LiNiN (Pmc21) by r2SCAN -> formation energy per atom -0.11 eV/atom
tetragonal MnRhAl2 (I4/mmm) by r2SCAN -> formation energy per atom -0.69 eV/atom
AuGeNbO5 (P3) by r2SCAN -> formation energy per atom -1.87 eV/atom
Ca3NbO5 (P21/c) by r2SCAN -> formation energy per atom -3.10 eV/atom